Computed values

Q: What does r2SCAN+rVV10 give for a bilayer of SnSSe (S-Sn-Se from the bottom) in AbC BcA stacking (stacking written from the bottom layer up, anion sites capitalized) (remark: not checked against measurements)?
A: The valence band maximum relative to the vacuum above (at Γ) is -6.109 eV, the share of the valence band maximum on layer 1 from the bottom is 100 %, the share of the valence band maximum on layer 2 from the bottom is 0.00 %, the conduction band minimum relative to the vacuum above (at M) is -5.186 eV, the share of the conduction band minimum on layer 1 from the bottom is 20 % and the share of the conduction band minimum on layer 2 from the bottom is 80 %.